Computed values

At the DFT-r2SCAN level, Ca1 O4 Si1 Sr1 in Cmcm shows a CBM effective mass of 0.59 m_0.
According to HSE06+D3, Al2 Se4 Te1 in C2/m (keeping the Ga2TeSe4 lattice) has a CBM effective mass of 0.29 m_0.
According to DFT-HSE06, Cu1 O6 V2 in P-1 (ε_[001] = +2%, uniaxial) (remark: doubtful) has a CBM effective mass of 2.34 m_0.
According to rev-vdW-DF2, GaBN2 in Pmma has a CBM effective mass of 0.48 m_0.
At the DFT-r2SCAN level, fergusonite LuNbO4 in C2/c shows a CBM effective mass of 1.79 m_0.
At the DFT-PBEsol level, Mn2 O6 Ti1 Zn1 in R3 (under biaxial strain of +1.5% in the (0001) plane, other dimensions fixed) (remark: doubtful) shows a CBM effective mass of 2.21 m_0.
At the MS2 level, Mg1 S3 Sr2 in P-3m1 shows a CBM effective mass of 0.44 m_0.
At the DFT-PBEsol level, post-aragonite CaCO3 in Pmmn (at 6 GPa) (remark: doubtful) shows a CBM effective mass of 1.72 m_0.
At the PBEsol+D3 level, C8H14O4 in P1 (remark: doubtful) shows a CBM effective mass of 6.79 m_0.
At the DFT-PBEsol level, tungsten bronze K2LaNb5O15 shows a CBM effective mass of 0.82 m_0.
At the DFT-r2SCAN level, As3 Ga4 In1 P2 in Imm2 (ε_[010] = -1%, uniaxial) shows a CBM effective mass of 0.07 m_0.
According to BEEF-vdW, Sc2 Se3 in Fddd (ε_[001] = +3%, uniaxial) (remark: doubtful) has a CBM effective mass of 0.49 m_0.